First-principles data

[r²SCAN+rVV10] phosphorus-doped oxide (PSG) with 1 P per 8 Si (Si32P4O74 cell), reaction P-O + NH3 → P-NH2 + H-O of one molecule with one P-O bond, prior to reaction, with the molecule alongside one representative 1.55 Å bond between the attacked P, bound to 4 O, and the leaving O, bridging 1 P and 1 Si at 147° (remark: the glass is a bond-switching model): Bader charge on the attacked P atom = 3.76 e, net atomic charge of the leaving O from Bader analysis = -1.60 e, Bader charge of the nitrogen from the molecule = -1.23 e, partial charge (Bader) on the transferred H = 0.44 e
[r²SCAN+rVV10] borophosphosilicate glass (BPSG) with 3 B and 2 P atoms per 14 Si atoms (Si28B6P4O75 cell), reaction P-O + H2O → P-OH + H-O of one molecule with one P-O bond, at one 1.56 Å bond picked as typical, with the attacked P bonded to 4 O, and the leaving O to 1 P and 1 Si at an angle of 147° to the bond, before the molecule comes (remark: the glass is a bond-switching model): Bader charge on the attacked P atom = 3.77 e, net atomic charge of the leaving O from Bader analysis = -1.61 e